compound & symmetry & case & method & remark & result & observed \\
\hline
BaSrAu4Sn4 & P4mm & - & DFT (r2SCAN) & - & atomic volume 25.8 Å³/atom & - \\
Hg2ZnSeTe2 & P3m1 & - & vdW-DF & - & atomic volume 34.5 Å³/atom & - \\
ordered MgSb0.5As1.5 & Cmc21 & at 2 GPa & WC & - & effective mass of electrons 0.36 m_e & - \\
VCrB2 & Cm & - & MN15-L & - & DOS within ~0.4 eV of EF 0.494 states/eV per atom & - \\
CuInSeS & P1 & P1 order with 58% unlike pairs & PET-OMat-S (machine-learned potential) & - & energy per atom referenced to the Cc atomic arrangement 27.06 meV per atom & - \\
SrRh2SiGe & Cm & - & DFT (r2SCAN) & - & smallest separation between any rhodium atom and another atom 2.353 Å & - \\
anatase TiO2 & I41/amd & - & LAK & - & calculated electronic band gap 2.66 eV & band gap = 3.2 eV (anatase) \\
MgSn3O4 & P4mm & - & r2SCAN+D3(BJ) & - & a-axis length 3.823 Å; lattice constant c 9.473 Å; density ρ 5.331 g/cm³; mean nearest-neighbor separation 2.123 Å; shortest Sn–X distance (X in the first shell) 2.195 Å; distance from Sn to its farthest first-shell neighbor 2.255 Å & - \\
Sn2Si5C & I-4 & +1.2% biaxial strain in the (001) plane & GFN1-xTB (tight binding) & - & atomic volume 20.4 Å³/atom & - \\
HgAg5Zn2 & I4/mmm & - & DFT-PBEsol & doubtful: the k-mesh, or the interpolation on it, may be too coarse & DOS within ~0.2 eV of EF 0.285 states/eV per atom & - \\
C5Cl2BrI2N & P21/c & - & HSE06+D3(BJ) & - & effective mass of electrons 1.14 m_e & - \\
C7H3F2As & P21/m & at 2 GPa & r2SCAN+D3(BJ) & doubtful: the cell isn't fully relaxed & calculated electronic band gap 2.10 eV & - \\
RhCo3 & P-6m2 & +0.5% uniaxial strain along [0001] & DFT (LDA) & - & DOS within ~0.2 eV of EF 1.303 states/eV per atom; ⟨vF⟩ 2.603 10⁵ m/s; near-EF spin polarization -5.11 %; maximum spin magnetic moment on a single atom 1.644 μB & - \\
TiZr3SSe7 & P3m1 & +3.6% biaxial strain in the (0001) plane & HSE06+D3 & - & a-axis length 3.840 Å; lattice constant c 24.54 Å; density ρ 4.803 g/cm³; mean nearest-neighbor separation 2.658 Å; shortest Ti–X distance (X in the first shell) 2.613 Å; distance from Ti to its farthest first-shell neighbor 2.613 Å & - \\
RaSr2PdO5 & Immm & - & DFT-PBEsol & - & atomic volume 15.3 Å³/atom & - \\
Cu3AuTe2 & I4132 & - & SevenNet-0 (machine-learned potential) & - & lowest zone-centre optic mode frequency (negative when imaginary) -29.37 1/cm & - \\